PBE0-D3(BJ) on r²SCAN+rVV10 geometries predicts that one NH3 molecule in porous OSG low-k dielectric (SiCOH) with Si:CH3 = 3:2 (represented by Si₂₇C₁₈O₄₅H₅₄) (at one cell's lowest site, centred 2.77 Å from the nearest atom of the undisturbed glass, closest contact H to O 2.31 Å) (remark: not checked against measurements; the glass is a bond-switching model) has a solution energy E_sol (gas-phase reference, negative = bound) of -0.44 eV.
r²SCAN predicts that a single interstitial Zn atom in a-Ta₃₆Si₁₄N₅₀ (relaxed from the largest voids, mean over sites) (remark: not checked against measurements; a learned potential made the glass; the glass settled further at some sites) has a solution energy relative to bulk Zn of 0.80 eV.